Simulation summary

formula	space group	system	method	result	measured
CdTeMoO6	P-421m	-	PBE+D3(BJ)	unit cell dimension a 5.297 Å; unit cell dimension c 9.077 Å; calculated density 5.632 g/cc; mean nearest-neighbour distance 1.878 Å; min. Te–1NN distance 1.914 Å; longest Te–X distance (X = first-shell neighbor) 2.160 Å	a = 5.284 Å (tetragonal), density 5.59 g/cm³ (tetragonal, directly measured density)
beryllium carbide Be2C	Fm-3m	-2.25% uniaxial strain along [111]	r2SCAN	unit cell dimension a 4.297 Å; calculated density 2.516 g/cc; mean nearest-neighbour distance 1.826 Å; min. Be–1NN distance 1.826 Å; longest Be–X distance (X = first-shell neighbor) 1.872 Å; average strain perpendicular to the loading direction 0.268 %	unstrained Be2C (Fm-3m): density 2.42 g/cm³; unstrained Be2C (fluorite type, Fm-3m): a = 4.342 Å
strontium scandium tantalum oxide Sr2ScTaO6	C2/c	-	PBEsol	unit cell dimension a 7.978 Å; length of lattice vector b 8.095 Å; unit cell dimension c 8.003 Å; calculated density 6.389 g/cc; mean nearest-neighbour distance 2.114 Å; lattice angle β of the conventional cell 90.02 °	-
Y2Sc2InN5	R3m	-	PBEsol	unit cell dimension a 3.314 Å; unit cell dimension c 40.02 Å; calculated density 5.921 g/cc; mean nearest-neighbour distance 2.314 Å; min. N–1NN distance 2.253 Å; longest N–X distance (X = first-shell neighbor) 2.399 Å	-
AlBN2	R3m	-1% biaxial strain in the (0001) plane	r2SCAN	unit cell dimension a 2.824 Å; unit cell dimension c 14.01 Å; calculated density 3.389 g/cc; mean nearest-neighbour distance 1.637 Å; min. Al–1NN distance 1.791 Å; longest Al–X distance (X = first-shell neighbor) 1.872 Å	-
zinc-blende GaSb	F-43m	-	PBEsol	unit cell dimension a 6.111 Å; calculated density 5.572 g/cc; mean nearest-neighbour distance 2.646 Å	a = 6.12 Å (zincblende, 293 K), density 5.6 g/cm³ (zincblende, 300 K)
zirconium iron germanide Zr2Fe3Ge	P6_3/mmc	-3.6% biaxial strain in the (0001) plane	LDA	unit cell dimension a 4.736 Å; unit cell dimension c 8.163 Å; calculated density 8.851 g/cc; mean nearest-neighbour distance 2.494 Å; min. Ge–1NN distance 2.478 Å; longest Ge–X distance (X = first-shell neighbor) 2.478 Å	unstrained Zr2Fe3Ge (MgZn2 type, P63/mmc): a = 5.02, c = 8.169 Å
AuBiH4	Cmmm	-	rev-vdW-DF2	unit cell dimension a 6.649 Å; length of lattice vector b 7.428 Å; unit cell dimension c 3.162 Å; calculated density 8.720 g/cc; mean nearest-neighbour distance 1.874 Å; min. Au–1NN distance 1.721 Å	-
ordered Ga0.5Al1.5O3	Cm	+1.6% uniaxial strain along [001]	PBEsol	unit cell dimension a 11.85 Å; length of lattice vector b 2.961 Å; unit cell dimension c 5.772 Å; calculated density 4.174 g/cc; mean nearest-neighbour distance 1.805 Å; min. Al–1NN distance 1.767 Å	-
gold tungsten sulfide Au2WS4	P-42m	-	PBE+D3(BJ)	unit cell dimension a 5.712 Å; unit cell dimension c 5.151 Å; calculated density 6.975 g/cc; mean nearest-neighbour distance 2.330 Å; min. W–1NN distance 2.271 Å; longest W–X distance (X = first-shell neighbor) 2.271 Å	-
ordered W0.75Mo0.25O3	P4/mmm	-	PBEsol	unit cell dimension a 7.607 Å; unit cell dimension c 3.804 Å; calculated density 6.332 g/cc; mean nearest-neighbour distance 1.900 Å; min. O–1NN distance 1.897 Å; longest O–X distance (X = first-shell neighbor) 1.907 Å	-
ordered Si1.5Ge1.5N4	Pm	-1.2% biaxial strain in the (001) plane	PBE	unit cell dimension a 7.773 Å; length of lattice vector b 2.977 Å; unit cell dimension c 7.924 Å; calculated density 4.296 g/cc; mean nearest-neighbour distance 1.765 Å; min. Si–1NN distance 1.723 Å	-
In3Al2N5	R3m	-	PBE	unit cell dimension a 3.378 Å; unit cell dimension c 41.91 Å; calculated density 5.634 g/cc; mean nearest-neighbour distance 2.006 Å	-
HgZn3S4	Pm	-	r2SCAN	unit cell dimension a 6.408 Å; length of lattice vector b 3.875 Å; unit cell dimension c 6.777 Å; calculated density 5.180 g/cc; mean nearest-neighbour distance 2.356 Å; lattice angle β of the conventional cell 90.13 °	-
AuAg3In2 intermetallic	P-6m2	-	PBEsol	unit cell dimension a 4.729 Å; unit cell dimension c 5.734 Å; calculated density 11.22 g/cc; mean nearest-neighbour distance 2.765 Å; min. In–1NN distance 2.731 Å; longest In–X distance (X = first-shell neighbor) 3.091 Å	-
BaNi3Tl6 intermetallic	Cmcm	-	PBE	unit cell dimension a 8.016 Å; length of lattice vector b 26.70 Å; unit cell dimension c 4.526 Å	-